{"formula": "amorphous HfO2 with 6.7×10¹⁴ OH/cm²", "case": "reaction O-[C3H9Si]* + HfCpCl3 → O-Hf(C5H5)Cl2* + [C3H9Si]Cl (HfCpCl3 = trichloro(cyclopentadienyl)hafnium) at a full inhibitor layer of (dimethylamino)trimethylsilane (bound by SiMe3(NMe2) + H* → SiC3H9* + C2H7N; 2.5 per nm²), 1.19 nm² cell, gas at 10 Pa", "xc": "transition-state theory on optB88-vdW//r2SCAN+rVV10", "remark": "not checked against measurements; from a constrained structure, not a true saddle; one patch of a glass that a learned potential made; the products lie above the transition state; with estimated vibrations", "common logarithm of the net per-site reaction rate in s⁻¹ at 150 °C, competition from other reactions ignored": -0.5, "common logarithm of the net per-site reaction rate in s⁻¹ at 250 °C, competition from other reactions ignored": -0.7, "common logarithm of the net per-site reaction rate in s⁻¹ at 350 °C, competition from other reactions ignored": -0.9}
{"formula": "methylated amorphous SiO2 with 2.8 Si-CH3/nm² and 1.4 OH/nm² (model of SiOCH)", "case": "reaction O-H* + HfCl4 → O-HfCl3* + HCl at a full inhibitor layer of acetic acid (bound by AcOH + OH* → C2H3O2* + H2O; 0.7 per nm²), 1.45 nm² cell, gas at 10 Pa", "xc": "transition-state theory on optB88-vdW//r2SCAN+rVV10", "remark": "not checked against measurements; one patch of a glass that a learned potential made; the slab may have a lower form; with estimated vibrations", "common logarithm of the net per-site reaction rate in s⁻¹ at 150 °C, competition from other reactions ignored": -1.4, "common logarithm of the net per-site reaction rate in s⁻¹ at 250 °C, competition from other reactions ignored": -0.9, "common logarithm of the net per-site reaction rate in s⁻¹ at 350 °C, competition from other reactions ignored": -0.7}
{"formula": "clean Mo(110) surface", "case": "reaction Ru(EtCp)2 → C14H17Ru* + H* (by C-H scission; Ru(EtCp)2 = bis(ethylcyclopentadienyl)ruthenium) at a full inhibitor layer of pyridine (bound by pyridine → C5H4N* + ½ H2; 4.6 per nm²), less one molecule per cell,, 1.54 nm² cell, gas at 10 Pa", "xc": "transition-state theory on r2SCAN+rVV10", "remark": "not checked against measurements; assumes that the H is carried off; the inhibitors move aside, over an unknown barrier; with estimated vibrations", "common logarithm of the net per-site reaction rate in s⁻¹ at 150 °C, competition from other reactions ignored": -1.9, "common logarithm of the net per-site reaction rate in s⁻¹ at 250 °C, competition from other reactions ignored": -1.9, "common logarithm of the net per-site reaction rate in s⁻¹ at 350 °C, competition from other reactions ignored": -1.8}
{"formula": "bare TiN(100)", "case": "reaction Mo(NtBu)2(NMe2)2 → Mo(NtBu)2(NMe2)* + NMe2* (Mo(NtBu)2(NMe2)2 = bis(tert-butylimido)bis(dimethylamido)molybdenum) at a full inhibitor layer of butanal (bound by butanal → C4H7O* + ½ H2; 5.6 per nm²), 1.78 nm² cell, gas at 10 Pa", "xc": "transition-state theory on optB88-vdW//r2SCAN+rVV10", "remark": "not checked against measurements; from a constrained structure, not a true saddle; its electronic state is in doubt; the final products' energy is unknown; the inhibitors move aside, over an unknown barrier; with estimated vibrations", "common logarithm of the net per-site reaction rate in s⁻¹ at 150 °C, competition from other reactions ignored": -50.7, "common logarithm of the net per-site reaction rate in s⁻¹ at 250 °C, competition from other reactions ignored": -42.4, "common logarithm of the net per-site reaction rate in s⁻¹ at 350 °C, competition from other reactions ignored": -36.8}